DFT results

1. clean TiN(100), (ethylcyclopentadienyl)(pyrrolyl)ruthenium adsorbed on a full inhibitor layer of aniline (bound by aniline → C6H6N* + ½ H2; 4.5 per nm²), 1.78 nm² supercell: optB88-vdW//r2SCAN+rVV10 (remark: not checked against measurements; its electronic state is in doubt) adsorption energy of the intact molecule, negative when bound -0.76 eV
2. aminated monoclinic HfO2(001) surface with 3.8 NH2 and 3.8 OH groups per nm² (all in bridging sites), MoO2Cl2 adsorbed, 1.06 nm² supercell: HSE06-D3(BJ)//r2SCAN+rVV10 (remark: not checked against measurements; the slab has a lower form) adsorption energy of the intact molecule, negative when bound -2.14 eV
3. amorphous SiO2 surface with an OH density of 4.1 nm⁻², H2 adsorbed on a full inhibitor layer of butanoic acid (bound by nPrCOOH + OH* → C4H7O2* + H2O; 3.4 per nm²), 1.45 nm² supercell: ωB97M-V//r2SCAN+rVV10 (remark: r2SCAN+rVV10 missed its lab check on layers' densities and losses; one patch of a glass that a learned potential made; the slab has a lower form) adsorption energy of the intact molecule, negative when bound -0.13 eV